DFT (PBEsol) run on Sr2N (space group R-3m), (11-20) surface, 9.5 Å film finished: average nearest-neighbor distance = 2.414 Å, slab thickness between the outermost nuclei = 7.658 Å, minimum interatomic distance = 2.334 Å
DFT (PBE) run on TlIn (space group R-3m), (10-10) surface, 7.0 Å film finished: average nearest-neighbor distance = 3.343 Å, slab thickness between the outermost nuclei = 5.937 Å, minimum interatomic distance = 3.311 Å
DFT (PBE) run on delta′-niobium(III) nitride(10-10) surface (space group P63/mmc), 10.3 Å thick layer finished: average nearest-neighbor distance = 2.170 Å, slab thickness between the outermost nuclei = 9.076 Å, minimum interatomic distance = 2.134 Å
DFT (PBEsol) run on rhombohedral C2 Si1 W1(11-20) surface (space group R3m), 9.3 Å thick layer finished: average nearest-neighbor distance = 1.894 Å, slab thickness between the outermost nuclei = 8.013 Å, minimum interatomic distance = 1.799 Å